- orthorhombic Nb2VN3 (Pmn21, no. 31): PBEsol (remark: doubtful: it includes the strain energy of another functional's geometry) formation enthalpy -1.52 eV/atom
- cubic AlN (aluminum nitride) (F-43m, no. 216), (110) facet, 4.7 Å thick film: MACE-MPA-0 (machine-learned potential) surface energy per unit area 2.28 J/m^2
- AlSb (F-43m), (110) surface, 8.7 Å film: RPBE E_vac − E_CBM 4.14 eV [observed: electron affinity = 3.65 eV (single crystal, (110) face, photoelectric threshold minus gap)]
- cubic Sn3PbSe4 (Pm-3m, no. 221): B3LYP (remark: doubtful: it includes the strain energy of another functional's geometry) mixing energy relative to PbSe and SnSe in the Fm-3m structure 1.857 meV per atom
- tetragonal ordered In0.5Sc0.5N (P4/mmm, no. 123), substitutional Pb on the Sc site, substituted fraction x = 1/8: PBEsol length of lattice vector a 3.250 Å, c 4.633 Å, ⟨d⟩ from the doped site to its 6 NNs 2.433 Å, relative change in volume per atom 2.497 %
- Sc2In3AlN6, (010) thin film, roughly 10 angstroms thick, using the ordered phase's crystallographic axes, outermost nitrogen atoms replaced by arsenic: PBEsol vacuum work function 4.87 eV
- LuLaTe6, neutral vacant Te site (next to 4 La and 1 Lu) in a sheet, 32 atoms/cell: PBE (remark: doubtful) DOS within ~0.4 eV of E_F 0.249 states/eV per atom
- triclinic Mg2La12InPb (P1, no. 1): PBE formation enthalpy -0.16 eV/atom